{"formula": "Cu2MnSiSe4", "sg": "Pmn21, No. 31", "xc": "r2SCAN and HSE06", "C44 [GPa]": 21.5, "C55 [GPa]": 21.5, "C66 [GPa]": 22.6}
{"formula": "YNbPt2Sn2", "sg": "Pmn21, No. 31", "xc": "r²SCAN", "C11 [GPa]": 222, "C12 [GPa]": 85.4, "C13 [GPa]": 95.8, "C22 [GPa]": 206, "C23 [GPa]": 90.3, "C33 [GPa]": 208}
{"formula": "SiP2Se6", "sg": "R3, No. 146", "xc": "r2SCAN+rVV10 and r2SCAN", "C11 [GPa]": 87.8, "C12 [GPa]": 24.1, "C13 [GPa]": 1.2, "C33 [GPa]": 33.4, "C44 [GPa]": 6.8, "C14 [GPa]": -0.8}
{"formula": "Ge2TeSe", "sg": "Pmc21, No. 26", "xc": "r2SCAN+rVV10 and r2SCAN", "C11 [GPa]": 97.4, "C12 [GPa]": 34.8, "C13 [GPa]": 2.9, "C22 [GPa]": 52.0, "C23 [GPa]": -4.0, "C33 [GPa]": 103}
{"formula": "ScV2O6", "sg": "Cm, No. 8", "xc": "r2SCAN+U and HSE06", "C44 [GPa]": 19.5, "C55 [GPa]": 74.4, "C66 [GPa]": 39.9, "C15 [GPa]": 7.6, "C25 [GPa]": -33.4, "C35 [GPa]": -28.8}
{"formula": "Ba3MgTaNbO9", "sg": "P3m1, No. 156", "xc": "r²SCAN", "C11 [GPa]": 270, "C12 [GPa]": 84.6, "C13 [GPa]": 74.9, "C33 [GPa]": 284, "C44 [GPa]": 80.3, "C14 [GPa]": 13.4}
{"formula": "BaGe6N8", "sg": "Imm2, No. 44", "xc": "r²SCAN", "C11 [GPa]": 223, "C12 [GPa]": 81.7, "C13 [GPa]": 60.9, "C22 [GPa]": 250, "C23 [GPa]": 65.8, "C33 [GPa]": 294}
{"formula": "NaGaSiO4", "sg": "P63, No. 173", "xc": "r²SCAN", "C11 [GPa]": 118, "C12 [GPa]": 46.6, "C13 [GPa]": 19.4, "C33 [GPa]": 89.9, "C44 [GPa]": 30.7}
{"formula": "Na(H3PO4)(HSO4)", "sg": "P21", "xc": "r2SCAN+rVV10 and r2SCAN", "C44 [GPa]": 18.9, "C55 [GPa]": 16.3, "C66 [GPa]": 27.5, "C15 [GPa]": 0.6, "C25 [GPa]": -9.5, "C35 [GPa]": 0.4}
{"formula": "K2S3", "sg": "Cmc21, No. 36", "xc": "r2SCAN+rVV10 and r2SCAN", "C44 [GPa]": 11.4, "C55 [GPa]": 15.7, "C66 [GPa]": 14.7}
{"formula": "Mg2HgSe3", "sg": "Cc, No. 9", "xc": "r2SCAN+rVV10 and r2SCAN", "C44 [GPa]": 13.1, "C55 [GPa]": 13.4, "C66 [GPa]": 18.1, "C15 [GPa]": 6.5, "C25 [GPa]": -6.9, "C35 [GPa]": -0.3}
{"formula": "Al2CO", "sg": "I-42d, No. 122", "xc": "r²SCAN", "C11 [GPa]": 214, "C12 [GPa]": 152, "C13 [GPa]": 124, "C33 [GPa]": 282, "C44 [GPa]": 134, "C66 [GPa]": 149}